Computed values

crystal & space group & method & result \\
\hline
single-layer SnSe$_{2}$ in contact with Cu(111) & - & r2SCAN+rVV10 & unrelaxed W$_{sep}$ 1.81 J m⁻²; interfacial spacing 2.06 Å; contact work function 4.96 eV; VL shift on addition of the two-dimensional layer 0.0514 eV \\
tetragonal Fe$_{3}$Ir & P4/mmm, No. 123 & r²SCAN & ρ$_{calc}$ 11.79 g/cm³; cohesive energy (E$_{coh}$) 5.42 eV per atom; density of states at the Fermi energy 0.339 per eV per atom \\
Pm-3m SrZrO3(100) on Pm-3m ScF3(100) & - & r2SCAN+rVV10 with HSE06 band edges & valence band offset E$_{v}$(film) − E$_{v}$(substrate) 2.90 eV; conduction band offset E$_{c}$(film) − E$_{c}$(substrate) -1.04 eV \\
Fm$\bar{3}$m CaF$_{2}$(110)/C2/m AlNbO$_{4}$(20$\bar{1}$) stack & - & r2SCAN+rVV10 with HSE06 band edges & valence band offset E$_{v}$(film) − E$_{v}$(substrate) -3.31 eV; conduction band offset E$_{c}$(film) − E$_{c}$(substrate) 1.07 eV \\